intermetallic MnRu$_2$PdCo$_2$ (P4mm); HSE06 (remark: not the ground state); density of states N(E) averaged over approximately E$_F$ ± 0.2 eV 0.429 states/eV per atom; spin polarization around the Fermi energy -21.12 %; largest local spin magnetic moment μ$_{spin}$ 3.907 μB
titanium vanadium carbide (TiV$_3$C$_3$) (R3m), -3% equibiaxial strain in (0001); PBEsol; density of states N(E) averaged over approximately E$_F$ ± 0.2 eV 0.557 states/eV per atom; strain energy per atom 24.46 meV per atom; average in-plane normal stress (+ tensile, − compressive) -14.04 GPa